Mo replacing C (Mo_C) in 4H-SiC (polytype 4H, h site, charge q = +2, relaxed off-site into a configuration resembling Mo_i–V_C, free-carrier scattering omitted, directional average) was studied in r²SCAN + T-matrix and Boltzmann transport (remark: this method missed its lab check on dopants that give free carriers; the defect's scattering is probably a little low), where its lattice thermal conductivity at 300 K (1e17 defects/cm³) equals 426 W/(m K), its lattice thermal conductivity at 300 K (1e18 defects/cm³) equals 401 W/(m K), its lattice thermal conductivity at 300 K (1e19 defects/cm³) equals 284 W/(m K) and its lattice thermal conductivity at 300 K (1e20 defects/cm³) equals 121 W/(m K).